Simulation summary

tetragonal Nb2Hg2O7 (space group I41md, no. 109) / r2SCAN meta-GGA / electronic permittivity: 6.56 / lowest optical vibration at Γ: 28 cm⁻¹ / highest vibration at Γ, with the longitudinal shift: 883 cm⁻¹ / mean frequency of the polar vibrations: 32 cm⁻¹